Calculated properties

crystal; space group; method; result
tetragonal PtK₃F₇; P4/mbm, No. 127; r²SCAN; "energy above the hull (EAH) 22 meV atom⁻¹; cohesive energy 3.77 eV/atom; density ρ 4.18 g/cm³; ΔHf (incl. SOC) -2.473 eV/atom"
orthorhombic Ga₉Fe₄Y₁₁; Cmmm, No. 65; r²SCAN; "Y 4d contribution to N(EF) in states per eV per Y atom 0.48; Fe 3d contribution to N(EF) in states per eV per Fe atom 0.63; Ga 4s contribution to N(EF) in states per eV per Ga atom 0.013; Ga 4p contribution to N(EF) in states per eV per Ga atom 0.23"